Simulation summary

At the r2SCAN on r2SCAN+rVV10 geometries level, a surface Rh atom (bonded to 9 Rh, and to Cl of the adsorbate; 0.1 Å above the adsorbate-free surface's top heavy atom; one of 2 alike) beside intact adsorbed SiMe2Cl2 on bare Rh(111) slab (adsorbed at an areal density of 1.01/nm²) (remark: at best metastable, as a reacted form is lower) shows a Bader charge of Rh (ground state) of 0.02 e and a Bader charge of Rh (with the core hole, counting its charge) of -0.10 e.